Calculated properties

We ran r²SCAN0 on cubic Au3NbTe4 (space group P-43m, #215) ((110) biaxial strain, ε∥ = -3%, ε⊥ = 0) and found that its calculated direct gap Eg,dir is 2.488 eV.